{"compound": "clean Al(111)", "system": "surface Al atom (bonded to 9 Al, and to Pt of the adsorbate; level with the adsorbate-free surface's top heavy atom) beside reacted Pt(MeCp)Me3 (split into C3H9Pt (on Al) and C6H7 (on Al)), coverage 0.91 per nm²", "method": "r2SCAN on r2SCAN+rVV10 geometries", "remark": "other products may be lower", "atoms-in-molecules (AIM) charge on Al in the ground state [e]": 0.65, "final-state Bader charge of Al, including the core-hole charge [e]": -1.01}
{"compound": "alpha-Al2O3", "space_group": "R-3c", "system": "C on O's site next to La on Al's site, charge 0", "method": "DFT-r2SCAN", "Bader atomic charge at a single Al site (distance to defect centre: 2.2 Å) [e]": 2.46, "⟨q_Bader⟩ over 2 Al atoms at 2.3 Å from the defect centre [e]": 2.46, "Bader atomic charge at a single O site (distance to defect centre: 2.5 Å) [e]": -1.63, "Bader atomic charge at a single O site (distance to defect centre: 2.6 Å) [e]": -1.65, "q_Bader(O) for one atom 2.7 Å from the defect center (lower of 2 distinct values at this distance) [e]": -1.68, "Bader charge on a single O atom at 2.7 Å from the defect centre, the higher of 2 distinct values there [e]": -1.62}